Simulation summary

Formula & Space group & Functional & Lowest zone-center optical phonon frequency (negative if imaginary) [cm-1] \\
\hline
SrAuSbSe$_{3}$ & P2$_{1}$/m & PET-OMAD-S (machine-learned potential) & 25.22 \\